(110) BaCa4Zn surface (P4/mmm), film 5.4 angstroms in thickness; hybrid DFT (HSE06); electron work function 2.61 eV
(0001) Co2Si3 surface (P-3m1), film 13.9 angstroms in thickness; DFT (r2SCAN); electron work function 4.83 eV
(110) HfIrMnRh surface (F-43m), film 6.6 angstroms in thickness; DFT-PBEsol; electron work function 4.56 eV
(10-10) Al3NbRu6Ti2 surface (P-3m1), film 3.7 angstroms in thickness; r2SCAN+SOC; electron work function 4.26 eV
GeSb2Te4, Vac_{Ge}^0 center in a sheet, 28 atoms/cell; hybrid DFT (HSE06) (remark: doubtful); electron work function 5.56 eV
CuPd3, (0001) slab, thickness: approx. 9 Å; hybrid DFT (HSE06); electron work function 5.09 eV
(001) AuPd8Sn2 surface (C2/m), film 12.1 angstroms in thickness; DFT (r2SCAN); electron work function 4.63 eV
Hf3Se10Zr2, vanadium-on-Zr substitution in a sheet, sublattice concentration 1/4; r2SCAN+D3(BJ)-ATM (remark: doubtful); electron work function 5.91 eV
(11-20) AuCuZr surface (P-6m2), film 6.7 angstroms in thickness; HISS; electron work function 4.34 eV
(010) Pd5Rh surface (Cmmm), film 5.8 angstroms in thickness; r2SCAN+D3(BJ)-ATM; electron work function 5.06 eV
(100) Pt7V surface (I4/mmm), film 7.8 angstroms in thickness; DFT-PBEsol; electron work function 5.50 eV
(100) BCaCo2P surface (I4mm), film 7.2 angstroms in thickness; DFT (LDA); electron work function 4.37 eV
(101) B2Nb3 surface (P4/mbm), film 4.3 angstroms in thickness; HISS; electron work function 3.69 eV; vs experiment: B2Nb3 (P4/mbm): work function = 3.35 eV (extrapolated to 0 K from linear high-temperature dependence)
(110) CrMo4W4 surface (Fmmm), film 8.0 angstroms in thickness; hybrid DFT (HSE06); electron work function 4.09 eV
(100) Au2Pd5Sb surface (I4/mmm), film 10.2 angstroms in thickness; v2-sregTM; electron work function 4.88 eV
MoV, (001) slab, approx. thickness: 12 Å, orientation: {100} (parent cubic basis), substitution: W for outermost Mo; hybrid DFT (HSE06); electron work function 4.35 eV
TiIrO4 (I41md), (110) surface, 6.9 Å film; DFT (r2SCAN); electron work function 6.57 eV
(10-10) CuInLu surface (P-62m), film 12.6 angstroms in thickness; DFT-PBEsol; electron work function 3.62 eV
PdAgSn4 (P4/mmm), (101) surface, 3.8 Å film; rev-vdW-DF2; electron work function 4.37 eV
MnRhCoZn (F-43m), (110) surface, 8.2 Å film; GAM (remark: doubtful); electron work function 4.36 eV
Pt2RuSc3, (10-10) slab, approx. thickness: 12 Å, orientation: {211} (parent cubic basis), substitution: Pd for outermost Pt; hybrid DFT (HSE06); electron work function 3.21 eV
(10-11) AuBi4Pd2 surface (R-3m), film 3.9 angstroms in thickness; mBEEF; electron work function 4.42 eV
(10-10) Ca3Ge2In3Rh surface (P-62m), film 12.7 angstroms in thickness; r2SCAN+D3(BJ); electron work function 3.14 eV
(110) AuMgPtSc surface (F-43m), film 11.5 angstroms in thickness; r2SCAN+SOC; electron work function 3.89 eV
(001) GaScY surface (Pnma), film 8.2 angstroms in thickness; DFT (r2SCAN); electron work function 2.81 eV
Mo2ReSe8W (Pm), nanosheet, 3-layer; rev-vdW-DF2; electron work function 3.95 eV
(110) AgCa4CuN2 surface (Amm2), film 4.3 angstroms in thickness; HISS (remark: doubtful); electron work function 3.39 eV
(11-20) C2HfNTi2 surface (P3m1), film 9.3 angstroms in thickness; DFT (r2SCAN); electron work function 3.47 eV
(110) Ga2In3Te5 surface (I4/mmm), film 6.1 angstroms in thickness; r2SCAN+SOC; electron work function 4.45 eV
(11-20) AuBi2Te surface (R-3m), film 8.3 angstroms in thickness; DFT-PBEsol; electron work function 4.40 eV
KMnTe2 (I-4m2), (100) surface, 8.5 Å film; vdW-DF-C09; electron work function 4.14 eV
(100) Co3Mn4Ni surface (I4/mmm), film 8.0 angstroms in thickness; r2SCAN+rVV10; electron work function 4.46 eV